HSE06-D3(BJ)//r²SCAN+rVV10 run on otherwise H-covered Ge(110), reaction GeH3SiH3(g) → GeH2SiH3* + H* (dissociative adsorption) at two bonded surface atoms (bare Ge and bare Ge), 1.36 nm² cell (remark: not checked against measurements) finished: adsorption energy before reaction (negative if bound) = -0.62 eV, reaction energy (from the separated reactants to the product) = -2.02 eV
rev-vdW-DF2//r²SCAN+rVV10 run on β-Si3N4(0001) with surface densities of 6.0 NH2/nm² and 6.0 NH/nm², etch step (*N)SiF3 + CF4(g) → *N(CF3) + SiF4(g) (CF4 breaking the last Si-N back bond; once the site has reacted with 2 HF; the site also has a dative bond), 1.50 nm² surface cell (remark: not checked against measurements; the reference surface relaxed to a lower form) finished: adsorption energy before reaction (negative if bound) = -0.14 eV, reaction energy (from the separated reactants to the separated products) = -0.35 eV
HSE06-D3(BJ)//r²SCAN+rVV10 run on SiO2(101) surface (α-cristobalite) bearing 4.9 OH/nm² as single silanols, reaction O-SiHCl2* + O3 → O-SiCl2(OOOH)* (oxidant's insertion; following O-H* + SiHCl3 → O-SiHCl2* + HCl; the grafted Si is bonded to one O of the surface), 1.63 nm² surface cell (remark: not checked against measurements) finished: adsorption energy before reaction (negative if bound) = -0.20 eV, reaction energy (from the separated reactants to the product) = -3.54 eV, reaction energy (from the separated reactants to the product, at the best site found) = -3.81 eV
r²SCAN+rVV10 run on fluorinated β-Ga2O3(010), with 11.6 F per nm², ligand transfer F* + AlCl(CH3)2 → Cl* + AlF(CH3)2, which hands Cl to a top Ga atom (originally bonded to 3 F and 2 O), 1.37 nm² cell (remark: not checked against measurements; the surface is metastable, as it has a lower form) finished: adsorption energy before reaction (negative if bound) = -2.41 eV, reaction energy (from the separated reactants to the adsorbed products, before desorption) = -2.27 eV
rev-vdW-DF2//r²SCAN+rVV10 run on clean InN(11-20) surface, reaction N2H4(g) → N2H3* + H* (dissociative adsorption; N2H3 goes to the In atom and H to the N atom) at two bonded surface atoms (bare In and bare N), 1.40 nm² surface cell (remark: not checked against measurements) finished: adsorption energy before reaction (negative if bound) = -1.85 eV, reaction energy (from the separated reactants to the product) = -1.11 eV, reaction energy (from the separated reactants to the product, at the best site found) = -1.96 eV
r²SCAN+rVV10 run on clean Pt(111), reaction CCTBA → CO* + C11H10Co2O5* (dissociative adsorption), 1.07 nm² surface cell (remark: not checked against measurements; its electronic state is in doubt) finished: adsorption energy before reaction (negative if bound) = -2.96 eV, reaction energy (from the separated reactants to the product) = -3.30 eV, reaction energy (from the separated reactants to the product, at the best site found) = -5.49 eV
rev-vdW-DF2//r²SCAN+rVV10 run on bare ZrO2(-111) (monoclinic), reaction N2H4 → NHNH2* + H* (dissociative adsorption), 1.33 nm² supercell (remark: not checked against measurements) finished: adsorption energy before reaction (negative if bound) = -1.81 eV, reaction energy (from the separated reactants to the product) = -0.98 eV, reaction energy (from the separated reactants to the product, at the best site found) = -1.58 eV
RPBE//r²SCAN+rVV10 run on otherwise clean GaN(10-10), reaction NH3(g) + CH3* → NH2* + CH4(g) (exchange with a surface group; the molecule's H atom bonds to the surface group's C atom, and the rest of the molecule stays on the surface) at a surface Sc atom next to N, a neighbouring N bears H, 1.32 nm² cell (remark: not checked against measurements) finished: adsorption energy before reaction (negative if bound) = -1.07 eV, reaction energy (from the separated reactants to the separated products) = -1.81 eV, reaction energy (from the separated reactants to the adsorbed products, before desorption) = -1.74 eV, desorption energy of the gaseous product = -0.07 eV
RPBE//r²SCAN+rVV10 run on otherwise clean GaN(11-20), reaction NH3(g) + Cl* → NH2* + HCl(g) (exchange with a surface group; the molecule's H atom bonds to the surface group's Cl atom, and the rest of the molecule stays on the surface) at a surface Ga atom, H* on a neighboring N, 1.14 nm² periodic cell (remark: not checked against measurements) finished: adsorption energy before reaction (negative if bound) = -1.21 eV, reaction energy (from the separated reactants to the separated products) = 0.94 eV
ωB97M-V//r²SCAN+rVV10 run on hydroxylated anatase TiO2(001) (4.7 terminal OH nm⁻²), reaction O-H* + SiH2Cl2 → O-SiH2Cl* + HCl (first ligand exchange), 1.28 nm² surface cell (remark: not checked against measurements; a more strongly bound state lies off this path) finished: adsorption energy before reaction (negative if bound) = -0.46 eV
rev-vdW-DF2//r²SCAN+rVV10 run on (2×1)-reconstructed Si(100) surface with each dimer atom capped by a single Cl, etch step (*Si)2(*SiCl)SiCl + HCl(g) → (*Si)(*SiCl)SiCl2 + *SiH (HCl breaking the Si-Si back bond; doped with As; As in place of a subsurface Si, two bonds from the site), 1.18 nm² surface cell (remark: not checked against measurements; a state is metallic, and so sensitive to the k-mesh) finished: adsorption energy before reaction (negative if bound) = -0.14 eV, reaction energy (from the separated reactants to the product, at the best site found) = 0.15 eV
RPBE//r²SCAN+rVV10 run on (100) face of MgO with no preadsorbed species, etch step *MgCl + HCl(g) → *MgCl-Cl + H (on 1 O) (HCl splitting its H-Cl bond; once the site has reacted with 1 HCl), 1.41 nm² surface cell (remark: not checked against measurements) finished: adsorption energy before reaction (negative if bound) = -0.31 eV